DFT results

monoclinic HfO2, N_O, 3-coordinate O site, mean O–Hf bond length 2.08 Å, spin-only moments 1 μB (charge 0) and 0 μB (charge -1), charge -1 in a higher-lying local minimum by r²SCAN (remark: one charge is never the lowest (negative U); such barriers missed their lab check, and real ones can be far lower) → classical electron-capture energy barrier from the crossing of the configuration-coordinate curves, initial charge 0 1.06 eV, activation barrier for capture of an electron at charge 0, Marcus model 1.04 eV
4H-SiC in P6_3mc, #186, Mg_Si, at the k site of Si, total magnetic moment 1 μ_B for q = -1 and 0 μ_B for q = -2 by HISS (remark: such barriers missed their lab check, and real ones can be far lower) → classical electron-capture energy barrier from the crossing of the configuration-coordinate curves, initial charge -1 1.42 eV, activation barrier for capture of an electron at charge -1, Marcus model 1.63 eV, ΔEb for h⁺ capture (Marcus), initial charge state -2 0.46 eV
beta-Si3N4, Os_Si, overall spin moment 1 μB when the defect charge is -1, 0 μB when it is -2, metastable arrangement when it is -1 by HISS (remark: one charge is never the lowest (negative U); the spin is unsure; from an extrapolated curve; such barriers missed their lab check, and real ones can be far lower) → classical hole capture barrier at charge -2 from the configuration coordinate diagram 0.90 eV
InGaZnO4 in P2/m, #10, Zn_Ga-Va_O pair, cation-ordered structure, O site coordinated by 2 Ga + 2 Zn (mean distance 1.99 Å), total magnetic moment 1 μB for q = 0 and 0 μB for q = -1 by HSE06 (remark: one charge is never the lowest (negative U); such barriers missed their lab check, and real ones can be far lower) → classical electron-capture energy barrier from the crossing of the configuration-coordinate curves, initial charge 0 0.20 eV, classical hole capture barrier at charge -1 from the configuration coordinate diagram 0.72 eV
alpha-quartz SiO2 in P3221, As on O's site, net spin 1 μB at charge 0 and 0 μB at charge -1 by HISS (remark: a lower state was found; such barriers missed their lab check, and real ones can be far lower) → classical electron-capture energy barrier from the crossing of the configuration-coordinate curves, initial charge 0 1.13 eV, activation barrier for capture of an electron at charge 0, Marcus model 1.06 eV
wurtzite GaN in P6_3mc, #186, Ga_i, spin-polarized, total moment 0 μB at charge state +3 and 1 μB at charge state +2 by HSE06 (remark: such barriers missed their lab check, and real ones can be far lower) → classical hole capture barrier at charge +2 from the configuration coordinate diagram 0.65 eV
beta-Ga2O3 in C2/m, Li on Ga's site, on the Ga site with 4 O neighbours at a mean 1.84 Å, net spin 2 μB at charge 0 and 1 μB at charge -1 by r²SCAN (remark: the carrier changes its orbital on the way; from an extrapolated curve; such barriers missed their lab check, and real ones can be far lower) → classical electron-capture energy barrier from the crossing of the configuration-coordinate curves, initial charge 0 0.94 eV, activation barrier for capture of an electron at charge 0, Marcus model 0.99 eV
zinc-blende GaAs, Ti_Ga, spin-polarized, total moment 1 μB at charge state 0 and 2 μB at charge state -1 by HSE06 (remark: such barriers missed their lab check, and real ones can be far lower) → classical electron-capture energy barrier from the crossing of the configuration-coordinate curves, initial charge 0 0.03 eV, activation barrier for capture of an electron at charge 0, Marcus model 0.03 eV
HfSiO4 in I41/amd, vacancy of Si, net spin 3 μB at charge +1 and 2 μB at charge 0 by HISS (remark: the same atoms are lower as another defect; the spin is unsure; from an extrapolated curve; such barriers missed their lab check, and real ones can be far lower) → classical hole capture barrier at charge 0 from the configuration coordinate diagram 0.06 eV
Si-I, Ge_i, spin-polarized, total moment 0 μB at charge state 0 and 1 μB at charge state -1 by r²SCAN (remark: one charge would lose its carrier to a band; such barriers missed their lab check, and real ones can be far lower) → classical electron-capture energy barrier from the crossing of the configuration-coordinate curves, initial charge 0 0.05 eV, activation barrier for capture of an electron at charge 0, Marcus model 0.05 eV
m-ZrO2, Ca_Zr, spin-polarized, total moment 1 μB at charge state -1 and 0 μB at charge state -2 by r²SCAN (remark: one charge is never the lowest (negative U); such barriers missed their lab check, and real ones can be far lower) → classical electron-capture energy barrier from the crossing of the configuration-coordinate curves, initial charge -1 1.77 eV